Formula & System & Functional & Quartet-state electronic energy with respect to the doublet state [eV] \\
\hline
gaseous Ni(OH)(hfac)⁻ & doublet, anion of: (hexafluoroacetylacetonato)(hydroxo)nickel & PBE0-D3(BJ)//ωB97X-D3(BJ) & 0.06 \\